DFT results

When an O atom (bonded to 1 Ga and 3 Zn; 3.45 Å from the defect) at interstitial H (charge -1; as a hydroxyl; nearest metals Zn at 2.5 Å, Zn at 2.7 Å, Zn at 2.8 Å, Ga at 2.9 Å and Ga at 3.0 Å) in Ga-Zn-O in the amorphous phase (Ga:Zn at. ratio 1:2) is calculated with r²SCAN (remark: not checked against measurements; a learned potential made the glass; it may ionize in a larger cell; metals trap two of the electrons, and in HSE06 such forms are almost never as stable as charge +1; without the cell's charged background, about 0.2 eV higher per unit of positive charge; with the core hole its sign may differ), the initial-state oxygen 1s core-electron binding energy minus its mean value in the film without defects is -0.48 eV and the ΔEB(O 1s, initial state) with respect to the same site in the defect-free cell is -0.48 eV.
We ran r²SCAN on the bismuth–vacancy pair (E center) in c-Si (net spin 2 μB at charge +1 and 1 μB at charge 0) (remark: the spin is unsure; may be a broken-symmetry spin state; this method missed its lab check) and found that its (+1/0) charge transition level above the VBM is 0.04 eV and its (+1/0) charge transition level below the CBM is 0.73 eV.
When one V atom on free-standing monolayer h-BN with a 21.8° tilt boundary of pentagons and heptagons, with B-B bonds (where it lands from above, in a periodic sheet of 96 atoms) is calculated with HSE06+rVV10 on r2SCAN+rVV10 geometries (remark: the cell has a second, opposite boundary), the HOMO energy relative to the vacuum level on the atom's side is -3.83 eV and the LUMO energy relative to the vacuum level on the atom's side is -2.16 eV.
We ran r2SCAN+rVV10 on the reaction Si-C + HF → Si-F + H-C of one molecule with one Si-C bond in amorphous SiC:H dielectric whose H atomic fraction is 42% (represented by Si40C44H60) (at one 1.91 Å bond picked for a low product, with the attacked Si bonded to 1 H and 3 C, and the leaving C to 1 H and 3 Si at angles of 101°, 103° and 131° to the bond, at the transition state) (remark: the glass is a bond-switching model) and found that its imaginary frequency (rest of the glass fixed) is 809 cm-1, its interatomic distance from the attacked Si center to the leaving-group C is 2.34 Å, its internuclear distance r between the attacked silicon and the fluorine of the attacking molecule is 2.09 Å, its separation of the migrating hydrogen from the molecule-derived fluorine is 1.15 Å and its interatomic distance between the departing C and the migrating H is 1.41 Å.
When off-center substitutional Cl at the Ta site in TaSi2 (P6_222) is calculated with PBEsol + defect scattering theory (remark: not checked against measurements), the direction-averaged residual resistivity per atomic percent in the dilute limit is 64.3 μΩ cm per at.%.
We ran DD-r2SCAN on rhenium incorporated on the silicon sublattice in alpha-quartz SiO2 (net spin 1 μB at charge +2 and 2 μB at charge +1) and found that its mass-weighted atomic displacement between the relaxed +2 and +1 charge states is 2.48 amu^½ Å and its largest shift in atomic position between the relaxed +2 and +1 charge states is 0.29 Å.
We ran r2SCAN on HSE06 geometries on gold incorporated on the hafnium sublattice in monoclinic HfO2 (charge 0, spin 1/2, about C1 symmetry, nucleus: Hf with 7 O at 2.04 to 2.25 Å, 3.49 Å from the atom with the most spin) (remark: this charge is never the stable one) and found that its N↑ − N↓ in the atom's Voronoi cell is -0.001 electrons.
We ran HSE on an O vacancy near the interface of SiO2 on polar GaN surfaces (1.2 Å into the amorphous SiO2 from interface 1, the Ga face, (0001), of GaN against SiO2, at a site bonded to 1 Ga + 1 Si) (remark: one site in one model) and found that its net spin magnetic moment in charge state +1 is 1 μ_B, its shortest Si-Ga distance across the vacancy in charge state +1 is 4.28 Å and its max. Hirshfeld spin per atom (Ga, q = +1) is 0.55 μ_B.
We ran r2SCAN ΔSCF on an O atom (of a hydroxyl; neighbours Ga at 1.96 Å (which has 4 O), Zn at 2.03 Å (4 O), Zn at 2.32 Å (4 O); H at 0.974 Å; 0.97 Å from the defect) at an O vacancy holding two H (charge +2; as one H on metal and a hydroxyl; the missing O was bonded to 1 Ga and 3 Zn; nearest metals Zn at 1.8 Å, Zn at 1.9 Å, Zn at 2.7 Å, Ga at 3.1 Å and In at 3.4 Å) in amorphous InGaZnO4 (remark: a learned potential made the glass; without the cell's charged background, about 0.2 eV higher per unit of positive charge) and found that its O 1s core-level binding energy shift relative to the O average in the defect-free film is 2.00 eV.
When the aqueous cleavage of the Ti-N bond of Ti(OOH)(OH)2-NHTi(OH)3 (a cluster model of titanium nitride in peroxide) by HO2⁻ (keeping its O-O bond) (3 further explicit waters, etchant at 1 mol/L, a path on which the metal first binds the new group) is calculated with ωB97M-V/SMD//B3LYP-D4 (remark: this method missed its lab check; includes the metal's uptake of water; the metal may hold too few waters; forms with a further bridge, which can be much lower, were left out), the free energy of the Ti–N bond-breaking transition state TS4 relative to the isolated reactants at 25 °C is -42.3 kJ/mol and the Gibbs free energy of the product complex relative to the separated reactants at 25 °C is -116.8 kJ/mol.
When a surface Al atom (bonded to 5 O, and to S of the adsorbate; 0.8 Å below the adsorbate-free surface's top heavy atom) beside the adsorbed product of the step OH* + EtSH → SEt* + H2O on hydroxylated α-Al2O3(0001), with 15.3 bridging OH per nm² (coverage 0.73 per nm²) is calculated with r2SCAN ΔSCF on r2SCAN+rVV10 geometries (remark: its lab check passed, but had no case like this; the product may have lower forms), the ΔEB(Al 2p3/2) relative to the substrate line is 0.19 eV, the Al 2p3/2 XPS shift due to initial-state effects, measured from the substrate's own peak is 0.29 eV and the Al 2p3/2 final-state shift vs. the substrate line is -0.10 eV.
When a Ga atom (with a share of the trapped electrons; neighbours O at 1.87, 1.88 and 1.93 Å; nearest metal In at 2.56 Å; 4.06 Å from the defect) at interstitial H (charge -1; as a hydroxyl; nearest metals Zn at 2.3 Å, Ga at 2.4 Å, Zn at 2.9 Å, In at 2.9 Å and Ga at 3.0 Å) in amorphous 1:2:1 indium-gallium-zinc oxide is calculated with r2SCAN ΔSCF (remark: not checked against measurements; a learned potential made the glass; metals trap two of the electrons, and in HSE06 such forms are almost never as stable as charge +1; includes a lasting rearrangement of the glass; without the cell's charged background, about 0.2 eV higher per unit of positive charge), the Ga 2p core-level binding energy shift relative to the Ga average in the defect-free film is -0.48 eV.
When the reaction ZrI4* + Si* → ZrI3* + SiI* on Si-terminated ZrSi2(021) (axes c < a < b) is calculated with harmonic transition-state theory on r2SCAN+rVV10//rev-vdW-DF2 (remark: the same calculation in rev-vdW-DF2 missed its lab check on barriers), the log10 of the forward rate constant in site⁻¹ s⁻¹ at 200 °C and unit coverages is 6.8, the log10 of the forward rate constant in site⁻¹ s⁻¹ at 300 °C and unit coverages is 7.7, the log10 of the forward rate constant in site⁻¹ s⁻¹ at 400 °C and unit coverages is 8.4 and the log10 of the reverse rate coefficient in s⁻¹ per surface site at 300 °C, for unit coverages of the reacting species is 5.0.
We ran r²SCAN on an O atom (bonded to 3 Ga; 2.96 Å from the defect) at interstitial H (charge -1; as a hydroxyl; nearest metals Ga at 2.5 Å, Ga at 2.5 Å, Zn at 2.6 Å, Zn at 2.7 Å and Ga at 3.1 Å) in Ga-Zn-O in the amorphous phase (Ga:Zn at. ratio 2:1) (remark: such values missed their lab check; a learned potential made the glass; metals trap two of the electrons, and in HSE06 such forms are almost never as stable as charge +1; includes a lasting rearrangement of the glass) and found that its NQCC C_Q for ¹⁷O is 6.44 MHz and its electric-field-gradient (EFG) asymmetry η is 0.32.
When 2H-WS2:Nb (P63/mmc, [Nb] = 5.7×10²⁰ cm⁻³, 3.12% of W sites) (bulk layered crystal, periodic array of neutral dopants, at the undoped r2SCAN+rVV10 lattice, no spin-orbit coupling) is calculated with HSE06 on r2SCAN+rVV10 geometries (remark: not checked against measurements), the number of valence-band holes per acceptor is 1 and the calculated Eg (undoped host) is 1.576 eV.
We ran HSE06-D3(BJ)//r2SCAN+rVV10 on the reaction Al* + 3 F* + HCl(g) → Al vacancy + AlF2Cl(g) + HF(g) at a top Al atom (originally bonded to 5 F) on non-crystalline AlF3 (1.39 nm² cell) (remark: r2SCAN+rVV10 missed its lab check on which materials etch; one site of one small amorphous model) and found that its overall reaction energy, normalized per atom removed is 4.08 eV.
We ran ωB97M-V//ωB97X-D3(BJ) on the gas-phase dissociative ionization e⁻ + InH2Me → InH2⁺ + CH3 + 2 e⁻ (remark: not checked against measurements) and found that its thermodynamic threshold energy at 0 K is 9.41 eV.
We ran rev-vdW-DF2 on CH3CHO on the (110) surface of tungsten (remark: this method missed its lab check on binding energies) and found that its ΔG_ads (harmonic approximation, 200 °C, 10 Pa) is -0.88 eV, its ΔG_ads (harmonic approximation, 300 °C, 10 Pa) is -0.61 eV and its ΔG_ads (harmonic approximation, 400 °C, 10 Pa) is -0.33 eV.
We ran r²SCAN on an O atom (bonded to 2 Ga and 1 Zn; 3.78 Å from the defect) at an O vacancy (charge +2; the missing O was bonded to 1 In and 2 Ga; nearest metals Ga at 2.1 Å, Ga at 2.3 Å, Ga at 2.5 Å, In at 2.9 Å and Ga at 2.9 Å) in amorphous 1:4:1 indium-gallium-zinc oxide (remark: such values missed their lab check; a learned potential made the glass) and found that its NQCC C_Q for ¹⁷O is -5.63 MHz and its electric-field-gradient (EFG) asymmetry η is 0.83.
We ran HSE on a normal As-As bond close to the interface between Al2O3 and the As-terminated In0.5Ga0.5As(001) surface (1.2 Å into the In0.5Ga0.5As from interface 2, the lower As-terminated (001) face of In0.5Ga0.5As against Al2O3, total charge +1, reaction: among the atoms of As-H-As, a step that breaks As-As and As-H and forms As-As and O-H) (remark: one path at one site in one model; a more direct path may be much lower; more than one step, with one saddle converged; not checked against measurements) and found that its forward energy barrier is 1.84 eV and its Ea,rev is 0.75 eV.
We ran r2SCAN with semicore states on an O atom (bonded to 3 In and 1 Ga at 1.85 to 2.36 Å) in amorphous 2:1:1 indium-gallium-zinc oxide (defect-free, quenched sample 3) (remark: such values missed their lab check; a learned potential made the glass) and found that its NQCC C_Q for ¹⁷O is -2.51 MHz.
We ran HSE06 ΔSCF on r2SCAN geometries on an In atom (neighbours O at 2.12, 2.13, 2.17, 2.19, 2.20 and 2.36 Å; nearest metal In at 3.22 Å; 3.09 Å from the defect) at interstitial H (charge +1; as a hydroxyl; nearest metals In at 2.5 Å, In at 2.6 Å, In at 2.9 Å, In at 3.1 Å and In at 3.3 Å) in amorphous In2O3 (a-In2O3) (remark: not checked against measurements; a learned potential made the glass; the structure isn't a minimum in HSE06; without the cell's charged background, about 0.2 eV higher per unit of positive charge) and found that its In 3d core-level binding energy shift relative to the In average in the defect-free film is 0.39 eV.
We ran r2SCAN+rVV10 with HSE06 band edges on Si on Sb's site in rhombohedral Sb2Te3 (R-3m) (in the growth that favours it most, with chemical potentials relative to the elements of -0.02 eV for Si and 0 eV for Sb) (remark: an unsure finite-size correction; not checked against measurements) and found that its formation energy at the VBM for charge state -1 is 0.85 eV and its energy of defect formation with the Fermi level at the gap centre is 0.63 eV.
When the complex formed by boron incorporated on the silicon sublattice and oxygen incorporated on the carbon sublattice in 4H-SiC (4H polytype, charge 0, spin 1/2, on the hexagonal site of C and the quasi-cubic site of Si, about Cs symmetry, nucleus: Si with 4 C at 1.88 to 1.92 Å, 2.63 Å from the atom with the most spin) is calculated with PBEsol on HSE06 geometries (remark: the isotropic part lacks core polarization), the isotropic hyperfine constant a(²⁹Si) is -6.09 MHz and the silicon-29 dipolar hyperfine coupling constant (A∥ − A_iso)/2 is -1.96 MHz.
When gaseous SnMe2 (name: dimethyltin) is calculated with B2GP-PLYP-D3(BJ)//ωB97X-D3(BJ) (remark: not checked against measurements), the IE_v is 7.99 eV, the adiabatic ionization energy (AIE) is 7.66 eV, the electron affinity at the fixed neutral geometry is 0.62 eV, the adiabatic electron affinity EA_ad is 0.71 eV and the VDE of the anion is 0.72 eV.
When wurtzite GaN with Mg on 8.33% of the cation sites and Ta on 4.17% of the cation sites (stress-free, one quasi-random Ga42Mg4Ta2N48 cell) is calculated with r²SCAN (remark: the same calculation in r2SCAN+rVV10 missed its lab check), the high-frequency dielectric constant perpendicular to the c axis is 5.43 and the out-of-plane optical dielectric constant (parallel to c) is 5.61.
When an In atom (neighbours O at 2.12, 2.14, 2.18, 2.19, 2.20 and 2.28 Å; nearest metal In at 3.13 Å; 2.72 Å from the defect) at interstitial H (charge 0; as H on metal; nearest metals Zn at 1.7 Å, In at 2.7 Å, In at 2.7 Å, In at 2.8 Å and In at 3.0 Å) in amorphous In-Ga-Zn oxide (In:Ga:Zn = 4:1:1) is calculated with r²SCAN (remark: a learned potential made the glass; this method's Ga and In couplings were 30 to 70% too small in two measured radicals; the isotropic part lacks core polarization; this form is never the stable one in HSE06), the ¹¹⁵In Fermi contact hyperfine coupling is -65.4 MHz, the smallest-magnitude eigenvalue of the In-115 hyperfine matrix is -63.3 MHz, the ¹¹⁵In HFCC (intermediate-magnitude principal component) is -64.9 MHz and the principal hyperfine parameter Aii of ¹¹⁵In (largest in magnitude) is -67.8 MHz.
We ran r2SCAN on r2SCAN+rVV10 geometries on a surface N atom (bonded to 2 Si, and to Al of the adsorbate; 0.3 Å below the adsorbate-free surface's top heavy atom) beside intact adsorbed AlCl3 on bare (0001) β-Si3N4 (coverage 0.67 per nm²) (remark: the surface is metastable, as it has a lower form; at best metastable, as a reacted form is lower) and found that its ground-state partial charge on N from Bader analysis is -2.31 e and its Bader charge of N with the core hole (hole charge included) is -1.71 e.
We ran RPBE//rev-vdW-DF2 on the reaction O2* → 2 O* on Ru(0001) precovered with 5.9 C2H5 per nm² (1.02 nm² cell) (remark: not checked against measurements; an adsorbed state may be short-lived) and found that its reaction energy with each species adsorbed separately is -3.84 eV.
When the reaction 1/2 I2(g) → I(surface) on clean Ag(111) surface after uptake of 4.6 I atoms/nm² (0.86 nm² cell) is calculated with RPBE//r2SCAN+rVV10 (remark: r2SCAN+rVV10 missed its lab check), the mean energy of reaction for building up this coverage from zero is -0.99 eV and the average ΔE of reaction over the coverage range from 3.5 per nm² to the present coverage is -0.91 eV.
When AlF* + H* → Al* + HF* on the Mo(111) surface is calculated with optB88-vdW//rev-vdW-DF2 (remark: the same calculation in rev-vdW-DF2 missed its lab check), the activation energy Ea (reference: reactants adsorbed separately) is 2.14 eV.
We ran r²SCAN on CaNiGe2 (Cmcm) (r2SCAN structure, axes c < a < b) and found that its average carrier speed at the Fermi level is 6.60 ×10⁵ m/s.